hybrid DFT (HSE06) run on C (space group Fd-3m), Ge on C's site next to N on C's site, charge 0, spin 1/2, about Cs symmetry, nucleus: C with 4 C at 1.49 to 1.55 Å, 1.49 Å from the atom with the most spin, mean of 2 alike finished: A_iso(¹³C) = -26.6 MHz, dipolar part of the ¹³C hyperfine interaction, (A∥ − A_iso)/2 = 1.02 MHz, net unpaired spin inside the atomic Voronoi polyhedron = -0.002 electrons, local s-channel spin population (PAW-sphere projection) = -0.004 electrons, p contribution to the site's PAW-sphere spin magnetisation = -0.017 electrons